SrO2, (100) film, about 10 Å thick, with S for the outermost O; optB86b-vdW; E_vac − E_VBM: 5.30 eV
Sr2Mg4InGe3 in P-4m2; HSE; density of states within about 0.4 eV of the Fermi energy: 0.208 states/eV per atom
In2Al6AsSb7 in P3m1, #156, Ge_In defect (next to 3 As and 1 Sb), site fraction 1/6; r2SCAN+rVV10 (remark: doubtful); total spin magnetic moment of the cell: 0.249 μ_B; largest on-site spin moment: 0.028 μ_B
intermetallic MgScRhIn3 in Pmma, #51, Ta_Sc defect, site fraction 1/4; GGA-PBEsol; substitution energy: 2.73 eV
intermetallic Ta5Cu in C2/m, #12, (110) facet, film thickness 6.4 Å; HSE (remark: doubtful: it includes the strain energy of another functional's geometry); γ_surf: 2.81 J m-2
intermetallic La2Au3ZnGa4 in P-4m2, #115, Al_Ga defect (site 1 of 3), site fraction 1/16; HISS; density of states within about 0.4 eV of the Fermi energy: 0.340 states/eV per atom
potassium sodium cadmium antimonide (KNaCd2Sb2) in P-3m1, #164, Ba_K defect, site fraction 1/4; HSE; calculated energy of the lowest unoccupied state relative to the highest occupied state: 0.000 eV
intermetallic TaWMo2 in Imm2, #44; HISS; density of states within about 0.2 eV of the Fermi energy: 0.319 states/eV per atom; mean Fermi speed: 8.547 10⁵ m/s
TaPtSe2Te2 in Pm, sheet, 2 layers; LDA (remark: doubtful); work function: 4.73 eV
SrCu3 in R-3m, (11-20) surface, 6.2 Å film; r²SCAN; γ_surf: 1.03 J m-2
cesium lithium thorium selenide (Cs2Li2ThSe4) in C2/m, #12, neutral Li_Se defect (3-fold site), 27-atom supercell; DD-r2SCANH; calculated energy of the lowest unoccupied state relative to the highest occupied state: 1.535 eV; total spin magnetic moment of the cell: 1 μ_B; largest on-site spin moment: 0.272 μ_B
ordered In0.8Ga0.2Te in Immm, #71; r²SCAN (remark: doubtful); density of states within about 0.2 eV of the Fermi energy: 0.443 states/eV per atom
LaRhBN in P4/nmm; rev-vdW-DF2; density of states within about 0.4 eV of the Fermi energy: 0.203 states/eV per atom
intermetallic Ti2Ta in P6/mmm, #191; PET-MAD-S 1.6 (machine-learned potential); K0: 122 GPa
LaCN2F in Cmcm, #63, As_N defect, site fraction 1/20; BEEF-vdW (remark: doubtful: it includes the strain energy of another functional's geometry); substitution energy: 3.66 eV
Ir in C2/m, #12, neutral V_Ir defect (site 1 of 2), 27-atom supercell, referenced to the pure elements; PET-OMAD-S (machine-learned potential); formation energy E_f: 1.67 eV
intermetallic Ir2In3 in P-3m1, #164, (0001) facet, film thickness 22.0 Å; HSE; density of states within about 0.2 eV of the Fermi energy: 0.445 states/eV per atom
indium nitride (InN) in P42/mnm, #136; M06-SX; calculated E_gap: 0.91 eV [experiment: InN (phase not stated): band gap = 0.7 eV (typical value)]
ordered Zr0.75Ti0.25Se2 in R-3m, #166; HSE06+D3(BJ); calculated maximum bandgap in the neighbourhood of the Fermi energy: 0.335 eV; calculated energy of the lowest unoccupied state relative to the highest occupied state: 0.335 eV
intermetallic Mg8Bi in I4/mmm, #139, neutral V_Bi defect, 72-atom supercell, Mg-rich conditions; SG4; formation energy E_f: 1.25 eV
cesium cerium iodide (Cs2CeI6) in Fm-3m, #225, (111) facet, film thickness 6.8 Å; SevenNet-0 (machine-learned potential); γ_surf: 0.01 J m-2
SrCaSn in F-43m, (110) surface, 8.2 Å film; GGA-PBEsol; γ_surf: 0.62 J m-2
palladium nickel indium antimonide (PdNi2InSb) in P3m1, #156, neutral V_In defect, 30-atom supercell; r²SCAN; average nearest-neighbor outward relaxation at the defect site: 0.028 Å; largest atomic shift in the host crystal: 0.199 Å
niobium silicide (Nb3Si2) in P4/mbm, #127, Mn_Si defect, site fraction 1/12; rVV10 (remark: doubtful: it includes the strain energy of another functional's geometry); substitution energy: 1.28 eV